First-principles data

Formula	Symmetry	Case	Theory	Remark	Smallest-magnitude principal value of the ⁶⁹Ga hyperfine tensor [MHz]	⁶⁹Ga A-tensor eigenvalue of intermediate magnitude [MHz]	Largest-magnitude principal value of the ⁶⁹Ga hyperfine tensor [MHz]
wurtzite GaN	P63mc	F on N's site next to Li on Ga's site, charge +1, spin 1/2, about Cs symmetry, nucleus: Ga with 4 N at 1.93 to 1.94 Å, 1.94 Å from the atom with the most spin	HSE06	the isotropic part lacks core polarization	-103	-106	-108